crystal  space group  theory  magnetic moment per atom [Bohr magnetons per atom]
Ca2MnO3  P-3m1  PBEsol0  0.83
TaMoS3Te  P3m1  HSE06+D3(BJ)  0.15